{"formula": "wurtzite AlN co-doped with Ca (16.7% of cation sites) and Ge (16.7% of cation sites)", "case": "stress-free, one quasi-random Al32Ca8Ge8N48 cell, uniform polarization reversal through the layered hexagonal structure", "xc": "LDA", "remark": "the same calculation in r2SCAN+rVV10 missed its lab check; real films switch at far lower fields", "homogeneous-switching coercive field from the path's steepest slope, forward [MV/cm]": 31.4, "homogeneous-switching coercive field from the path's steepest slope, backward [MV/cm]": 30.6}
{"formula": "polar Pca2₁ HfO2 with cation-site Al and anion-site H fractions of 6.25% and 3.12% respectively", "case": "stress-free, one quasi-random Hf30Al2O62H2 cell, uniform polarization reversal with the polar and spacer layers swapping roles", "xc": "r²SCAN+rVV10", "remark": "this method missed its lab check; another path to the same state is lower; real films switch at far lower fields", "homogeneous-switching coercive field from the path's steepest slope, forward [MV/cm]": 17.1, "homogeneous-switching coercive field from the path's steepest slope, backward [MV/cm]": 11.8}
{"formula": "Hf0.5Zr0.5O2 (Pca2₁)", "case": "(011) film at -1% biaxial strain, one quasi-random Hf16Zr16O64 cell, uniform polarization reversal with the polar and spacer layers swapping roles", "xc": "r²SCAN", "remark": "the same calculation in r2SCAN+rVV10 missed its lab check; real films switch at far lower fields", "homogeneous-switching coercive field from the path's steepest slope, forward [MV/cm]": 13.7, "homogeneous-switching coercive field from the path's steepest slope, backward [MV/cm]": 13.7}
{"formula": "Pca2₁ HfO2 with 6.25% Sc on cation sites, compensated by vacancies on 1.56% of O sites", "case": "(111) film at -1% biaxial strain, one quasi-random Hf30Sc2O63 cell, uniform polarization reversal through the tetragonal structure", "xc": "r²SCAN+rVV10", "remark": "this method missed its lab check; real films switch at far lower fields", "homogeneous-switching coercive field from the path's steepest slope, forward [MV/cm]": 16.2, "homogeneous-switching coercive field from the path's steepest slope, backward [MV/cm]": 14.4}
{"formula": "Pca2₁ HfO2 with 6.25% Tb on cation sites, compensated by vacancies on 1.56% of O sites", "case": "stress-free, one quasi-random Hf30Tb2O63 cell, uniform polarization reversal with the polar and spacer layers swapping roles", "xc": "GGA-PBEsol", "remark": "the same calculation in r2SCAN+rVV10 missed its lab check; another path to the same state is lower; real films switch at far lower fields", "homogeneous-switching coercive field from the path's steepest slope, forward [MV/cm]": 16.3, "homogeneous-switching coercive field from the path's steepest slope, backward [MV/cm]": 13.7}